Simulation summary

RhNi2Cu2Al5 (Cm) was studied in GGA-PBEsol, where its d_min(Rh–first shell) equals 2.450 Å and its maximum first-shell Rh–neighbour separation r_max equals 2.879 Å.